DFT results

When δ-Al3Ni2 (P-3m1) (-1% uniaxial strain along [11-20]) is calculated with MACE-MPA-0 (machine-learned potential) (remark: without LO-TO splitting), the ω_max(Γ) is 362 1/cm.
When Al2LaPt5 (I4/mmm) is calculated with hybrid DFT (HSE06) (remark: without LO-TO splitting), the ω_max(Γ) is 342 1/cm.
When NiV5 (Cmmm) is calculated with SevenNet-l3i5 (machine-learned potential) (remark: without LO-TO splitting), the ω_max(Γ) is 240 1/cm.
When RbHg2InSe4 (I222) is calculated with PET-MAD-S 1.6+D3(BJ) (machine-learned potential) (remark: without LO-TO splitting), the ω_max(Γ) is 242 1/cm.